DFT results

- BaCu2Si (Cmcm): r2SCAN states at the Fermi level 0.46 per eV per atom
- MgNi4In (F-43m): r2SCAN mean Bader basin volume (Mg) 5.4 Å³, mean Bader basin volume (Ni) 13.9 Å³, mean Bader basin volume (In) 17.7 Å³
- trigonal Ca1 Cu1 F6 Mg1 (P-31c): r2SCAN gap slope with pressure -7.6 meV/GPa, theoretical gap slope with log volume 0.60 eV, theoretical least direct gap slope with log volume 0.58 eV, log moment slope with log volume 0.00, hydrostatic bulk modulus 79.3 GPa
- cubic In1 Nb6 Sn1 (Pm-3): r2SCAN plasma frequency 3.65 eV, rms Fermi velocity 2.48 ×10⁵ m/s, resistivity times mean free path 10.1 ×10⁻¹⁶ Ω m², spin polarisation of current -11 %
- Ca2AgZn4Al3 (P-4m2): r2SCAN nearest neighbours (Zn–Al) 2.50 Å, nearest neighbours (Ag–Zn) 2.62 Å, nearest neighbours (Ca–Zn) 3.21 Å
- V4Rh2Pt3 (C2/m): r2SCAN resistivity times mean free path along worst axis 31.3 ×10⁻¹⁶ Ω m²
- orthorhombic Ag1 Cl3 Li2 (Fdd2): r2SCAN electron mass (along a) 0.49 m_e, electron mass (along b) 0.51 m_e, electron mass (along c) 0.51 m_e
- triclinic Ni2 Pt8 Rh3 (P-1): r2SCAN states at the Fermi level per eV per atom of its element (Ni 3d) 1.18, states at the Fermi level per eV per atom of its element (Rh 4d) 1.52, states at the Fermi level per eV per atom of its element (Pt 5d) 1.03
- trigonal Cl6 Cr1 K1 V1 (P-31c): r2SCAN+U+rVV10 elastic constant (C11) 55.7 GPa, elastic constant (C12) 23.7 GPa, elastic constant (C13) 16.2 GPa, elastic constant (C33) 22.5 GPa, elastic constant (C44) 11.2 GPa, elastic constant (C15) 5.1 GPa
- hexagonal Na1 P1 Rb2 (P63/mmc): r2SCAN+rVV10 hole mass (in the ab plane) 3.6 m_e, hole mass (along c) 2.9 m_e
- tetragonal La2 Pd3 Sc1 Sn4 (P-4m2): r2SCAN energy of formation -0.9 eV/atom
- CrRh2 (Cmcm): r2SCAN net moment 0.0 μB/atom